Computed values

CaFAt, sheet / DFT-HSE06 / IP: 6.30 eV
Ba4SrSn3O12 (Im-3m), neutral H interstitial, 40-atom cell, from the pure elements / DFT (LDA) (remark: doubtful: it includes the strain energy of another functional's geometry) / formation energy E_f: -2.01 eV
Mg₃Zr₃Sc (Cmcm) / DFT-PBEsol / atomic volume: 22.4 Å3/atom
KNa2BO3 (Pmmn), Sr substituting for Na, 1 in 8 / DFT (LDA) / calculated largest gap near E_F: 2.392 eV / calculated E_LUMO − E_HOMO: 0.000 eV
platinum disulphide (PtS₂) (P6₃mc), 2D form, 1 ML / TASK / IP: 6.65 eV
A15 V₃Co, Ru on the vanadium site, 1/24 substitution / DFT-HSE06 / electronic density of states near the Fermi level (within about 0.4 eV): 0.581 states/eV per atom
Hf₃Nb₆Al₅Hg (Cmmm), closely spaced impurity pair / DFT-HSE06 (remark: doubtful: it includes the strain energy of another functional's geometry) / E(pair) − E(isolated defects): -0.049 eV
HgZnSTe (P2) / PET-MAD-S 1.6+D3(BJ) (machine-learned potential) / bulk elastic modulus: 44 GPa
Pb3Ga3Ge2SbO14 (P321), neutral Sb-on-Ga antisite, 46-atom cell, from the pure elements / DFT-HSE06 / formation energy E_f: 3.12 eV
Fe5Ir4 (I4/mmm) / DFT-r2SCAN (remark: not the ground state; doubtful: two programs disagree under PBEsol) / magnetization M: 1.69 μ_B/atom
Co₂AgAl (P3m1), (112̄0) face, film 6.7 angstroms in thickness / DFT-PBEsol / magnetization M: 0.81 μ_B/atom
CV₂ (P3̄m1), P on the C site, 1/9 substitution / DFT-HSE06 (remark: doubtful: it includes the strain energy of another functional's geometry) / substitutional energy: 1.94 eV
TiAu2Al, (110) film, about 9 Å thick, with Ga for the outermost Al / DFT-PBEsol / workfunction: 4.45 eV
BaNiGe (Pnma), Sb on the Ge site, 1/8 substitution / vdW-DF2 (remark: doubtful: it includes the strain energy of another functional's geometry) / substitutional energy: -0.38 eV
Pd₄Ag₅ (I4/mmm), (001) face, film 6.0 angstroms in thickness / DFT-r2SCAN / surface energy per unit area: 1.36 J m⁻²
HfMoSb (I4/mmm), neutral antisite Mo on the Hf sublattice, 30-atom simulation cell / DFT-PBEsol / electronic density of states near the Fermi level (within about 0.4 eV): 0.479 states/eV per atom